HSE06 ΔSCF gives a Hf atom (bonded to 7 O at 1.96 to 2.69 Å; 2.3 Å from the defect's centre; 2.0 Å into the amorphous HfO2 from the interface at the Ga face (0001) of GaN) at an O vacancy (charge +2; 2.5 Å into the amorphous HfO2 from the interface at the Ga face (0001) of GaN) in a stack of HfO2-on-GaN heterostructure with (0001) substrate orientation (remark: atoms' shifts narrowly missed their lab check; one small model of the interface; the frozen core made Hf's shifts 21% too large in test molecules) a change in the same atom's Hf 4f binding energy on introducing the defect of 0.84 eV.
HSE06 ΔSCF predicts that a Hf atom (bonded to 6 O at 1.98 to 2.44 Å; 2.5 Å from the defect's centre; 1.3 Å into the amorphous HfO2 from the SiO2/HfO2 interface nearest the channel's upper face) at an O vacancy (charge 0; 0.1 Å into the amorphous HfO2 from the SiO2/HfO2 interface nearest the channel's upper face) in a stack of HfO2/SiO2 on Si(001) (remark: atoms' shifts narrowly missed their lab check; one small model of the interface; includes a wider rearrangement of the stack; atoms move off their sites; a final state kept from drawing electrons into an empty level; the frozen core made Hf's shifts 21% too large in test molecules) has a Hf 4f binding energy shift relative to the average inside the defect-free amorphous HfO2 of 0.30 eV.
PBEsol ΔSCF on r2SCAN geometries gives Al on Y's site next to Hf on Y's site in cubic Y2O3 (space group Ia-3) (charge +1, on the Y site with 6 O at 2.25 to 2.33 Å and the Y site with 6 O at 2.28 Å, atom: Hf with 6 O at 2.02 to 2.19 Å, part of the defect) (remark: such values missed their lab check, which had only other elements; the frozen core may make Hf's shifts 10 to 20% too large) a ΔEB(Hf 4f) relative to Hf_Y (q = +1) of -0.46 eV.
PBEsol ΔSCF on HSE06 geometries predicts that a Hf atom (bonded to 5 O at 2.03 to 2.76 Å; 1.8 Å from the defect's centre; 0.5 Å into the amorphous HfO2 from the interface) at an O vacancy (charge -2; 0.5 Å into the amorphous HfO2 from the interface) in a stack of a-HfO2-coated a-Al2O3 (remark: atoms' shifts narrowly missed their lab check; one small model of the interface; includes a wider rearrangement of the stack; the frozen core made Hf's shifts 21% too large in test molecules) has a change in the same atom's Hf 4f binding energy on introducing the defect of -1.39 eV, a Hf 4f core-level shift in the initial-state approximation, with respect to the same atom in the absence of the defect of -0.76 eV and a final-state contribution to the Hf 4f core-level shift relative to the same atom without the defect of -0.63 eV.